Within HSE06, the point defect Mn_Mg in magnesium oxide (Fm-3m) (charge +2, spin 3/2, about Oh symmetry, nucleus: Mg with 6 O at 2.06 to 2.13 Å, 3.0 Å from the atom with the most spin, mean of 12 alike) is found to have a ²⁵Mg quadrupolar coupling constant CQ of -2.03 MHz, a nuclear quadrupole coupling asymmetry η of 0.72, an integrated spin magnetization in the atom's Voronoi volume of 0.002 electrons and a net s-electron spin within the atom's projector augmented-wave sphere of 0.001 electrons.

Within r²SCAN on HSE06 geometries, a pair made of a magnesium substitutional on silicon and a vanadium substitutional on silicon in 4H-silicon carbide (4H polytype, charge 0, spin 1/2, on the hexagonal site of Si and the quasi-cubic site of Si, about C1 symmetry, nucleus: Mg with 4 C at 2.06 to 2.16 Å, part of the defect, 2.16 Å from the atom with the most spin) is found to have a ²⁵Mg quadrupolar coupling constant CQ of -11.9 MHz and an integrated spin magnetization in the atom's Voronoi volume of 0.048 electrons.